Within r2SCAN meta-GGA, TiZnCu2S4 (Pmn21) is found to have a net magnetization of 0.0 Bohr magnetons per atom.
Within r2SCAN meta-GGA, CsCu2I3 (Cmcm) is found to have a net magnetization of 0.0 Bohr magnetons per atom.
PdNa2H4 (P4/mmm) was studied in r2SCANh, where its net magnetization equals 0.0 Bohr magnetons per atom.
Ta2NbN3 (P-6m2) was studied in r2SCAN meta-GGA, where its K_0 equals 352 GPa.